Computed values

the WAlSi(11-21) surface (No. 153) was studied in the study of adsorption in HSE06 (starting from r²SCAN's structures), where its energy of oxygen adsorption with the Heyd–Scuseria–Ernzerhof (HSE06) functional equals -1.166 eV.
Within r²SCAN, monoclinic Lu2O3 (No. 12) is found to have a magnetic moment of 0.00 μ_B/atom.
Sr24TaV15O64 (No. 160) was studied in HSE, where its calculated band gap equals 5.28 eV.
rhombohedral PbNb2O6 (No. 160) was studied in r²SCAN, where its depth of the electron polaron state below the conduction band minimum equals 1.19 eV, its self-trapping energy of the electron polaron equals 0.48 eV and its depth of the self-trapped electron level on Nb equals 1.19 eV.
CaLuIr4 (No. 216) was studied in r²SCAN, where its magnetic moment equals 0.00 μ_B/atom.
the Y5Nb2O12(001) surface (No. 2) was studied in r²SCAN, where its ionization potential equals 4.09 eV.
Within r²SCAN+rVV10, the AuSi(211) surface (No. 62) (remark: perhaps lowered by a distortion) is found to have a surface energy of 0.94 J/m^2.
Within r²SCAN, the ThGa2(103) surface (No. 141) is found to have an electron work function of 4.11 eV.
Si-site Sb (SbSi) in GeSiS4 (No. 82) was studied in the study of a defect (r²SCAN, against HSE06's band edges), where its E_form (mid-gap Fermi level, growth conditions favoring the defect) equals 1.16 eV.
Within r²SCAN, CrSi31O64 (No. 5) is found to have a volume of 14.4 Å³ per atom.
Within r²SCAN, the (111) surface of Cu3Al (P4/nmm) is found to have an electron work function of 4.45 eV.
Within r²SCAN, Pd5SnSi (No. 123) is found to have a compression modulus of 173 GPa.
The (110) surface of HgAl2S4 (Fd-3m) was studied in r²SCAN, where its surface energy equals 0.55 J/m^2.
Within r²SCAN+D4, the Ag4Ta7NbF48(101) surface (No. 1) is found to have a surface energy of 0.20 J/m^2.
NaLa2Ag3Te8 (P4mm) was studied in r²SCAN+rVV10, where its shear modulus μ equals 14 GPa and its modulus of elasticity equals 36 GPa.
Within r²SCAN+rVV10, IrNb9Se20 (No. 2) is found to have a mass density of 6.54 g/cm3, an energy relative to the most stable decomposition products of 66 meV per atom, a cohesive energy of the solid of 4.98 eV per atom and a DOS at E_F of 0.34 per eV per atom.
Within HSE06, as a correction to r²SCAN+rVV10, the Sc6IrO12(0001) surface (No. 148) is found to have a HSE06 ionisation potential (IP) of 7.44 eV and an EA (HSE06, most stable surface) of 5.41 eV.
Within r²SCAN, the kesterite-type Cu2MgSnSe4(123) surface (remark: may be polar) is found to have a surface energy of 0.49 J/m^2.
Within r²SCAN+U, SrPbTi2O6 (No. 38) is found to have a first-stage gravimetric O2 release capacity of 2.2 %.
Within RPA, on RPBE's structures, the Sr2PdBe(0001) surface (No. 160) is found to have a RPA adsorption energy of H of -0.58 eV.
Sc5AsSe5 (No. 12) was studied in r²SCAN, where its compression modulus equals 75 GPa.
Ba2CdB6O12 (R-3) was studied in r²SCAN, where its compression modulus equals 63 GPa.
La3GaSe2 (No. 71) was studied in r²SCAN+rVV10, where its shear modulus μ equals 35 GPa and its modulus of elasticity equals 90 GPa.
the VMo12Si23(011) surface (No. 1) was studied in r²SCAN, where its surface energy equals 2.00 J/m^2.
Ge2SiSe6 (No. 15) was studied in DD-r²SCANH with spin-orbit coupling, where its DD-r²SCANH E_g(min. direct) − E_g(fundamental) equals 0.12 eV.
the KAl(SO4)2(0001) surface (No. 164) was studied in r²SCAN (remark: may be polar), where its surface energy equals 1.15 J/m^2.
Within the study of doping limits (r²SCAN+rVV10, against HSE06's band edges), ZnS2O6F2 (No. 147) is found to have a VBM-referenced Fermi energy at the hole-doping limit of 0.94 eV.
the weberite Ca2Sb2O7(110) surface was studied in r²SCAN (remark: may be polar), where its surface energy equals 1.58 J/m^2.
Within the study of adsorption in HSE06 (starting from r²SCAN's structures), the NaCl-type ZrB(100) surface is found to have an energy of hydrogen adsorption with the Heyd–Scuseria–Ernzerhof (HSE06) functional of -1.282 eV.
A B interstitial (B_i) in Sc3Sb2Te (No. 71) was studied in r²SCAN+rVV10, where its E_b of one added B atom equals -2.41 eV, its volume change on inserting one B atom equals 7.5 Å3 and its change in total magnetic moment of the cell on adding one B atom equals 0.00 μB.
SrIn2Te2Se2 (No. 66) was studied in a fit to the RPA's screening (on r²SCAN's bands), where its screening wave vector equals 1.15 Å⁻¹.
Within r²SCAN+rVV10, CrB-type NbB is found to have a compression modulus of 277 GPa.